[PET-MAD-S 1.6 (machine-learned potential)] orthorhombic Hf2Zr2Pt3Au (Amm2): relative energy vs. I4mm ordering = -11.65 meV/atom
[r2SCAN+D3(BJ)] monoclinic ZrTiSe4 (P2/m), -2% uniaxial deformation along [010]: average DOS within approximately ±0.2 eV of the Fermi level = 0.106 states/eV per atom, elastic strain energy = 3.406 meV/atom, uniaxial stress (+ tensile, − compressive) = -2.263 GPa